## HfTi₂N (Cmmm), Si at the Ti position, 1 of 18 replaced
HSE06 hybrid DFT results
substitution energy: 1.93 eV

## Ti₅Al₂C₂N (R3̄m), Hf at the Ti position (next to 3 C), 1 of 20 replaced
vdW-DF-cx results
remark: doubtful: it includes the strain energy of another functional's geometry
substitution energy: 0.36 eV

## Zn₃Mo₂O₉ (P2₁/m), Te at the Mo position (site 2 of 2), 1 of 4 replaced
vdW-DF2 results
remark: doubtful: it includes the strain energy of another functional's geometry
substitution energy: 6.18 eV

## α-V2O5 (Pmmn), Li substituting for V, 1 in 8
r2SCAN meta-GGA results
substitution energy: 6.48 eV

## Zr₅SnSb₂ (C2/c), In at the Sn position, 1 of 4 replaced
N12 results
remark: doubtful: it includes the strain energy of another functional's geometry
substitution energy: 0.67 eV

## InGaAl2P4 (Pmm2), Ru substituting for Ga, 1 in 4
r²SCAN+rVV10 results
substitution energy: 2.16 eV

## B2 cobalt monosilicide, Zn at the Si position, 1 of 16 replaced
r²SCAN+rVV10 results
remark: doubtful
substitution energy: -0.62 eV

## HPb₂PF₁₀ (P1̄), Ge at the Pb position, 1 of 4 replaced
rVV10 results
substitution energy: 1.05 eV

## Cd₅Se₂Te₃ (Cm), P at the Se position, 1 of 6 replaced
r2SCAN meta-GGA results
substitution energy: 2.10 eV

## MgPdNiO₄ (Imma), Pt at the Pd position, 1 of 4 replaced
r2SCAN meta-GGA results
substitution energy: -0.37 eV

## epsilon-indium(II) selenide, Ir at the In position (site 2 of 2), 1 of 16 replaced
DFT-LDA results
remark: doubtful: it includes the strain energy of another functional's geometry
substitution energy: 2.60 eV

## Ti₂Te (I4/mmm), Pb at the Ti position, 1 of 18 replaced
r2SCAN meta-GGA results
substitution energy: 2.17 eV

## Ti₆ZnBi (Pm3̄), Sb at the Bi position, 1 of 4 replaced
SG4 results
remark: doubtful: it includes the strain energy of another functional's geometry
substitution energy: -1.12 eV

## MgRuIrGe (F4̄3m), Li at the Mg position, 1 of 8 replaced
optB88-vdW results
remark: doubtful: it includes the strain energy of another functional's geometry
substitution energy: 0.26 eV

## GeSiC (P1), Sb substituting for Ge (site 3 of 4), 1 in 8
HSE06 hybrid DFT results
remark: doubtful
substitution energy: 1.29 eV

## Ta5W3 (P4/mmm), Pb substituting for Ta (site 3 of 3), 1 in 20
BEEF-vdW results
substitution energy: 2.55 eV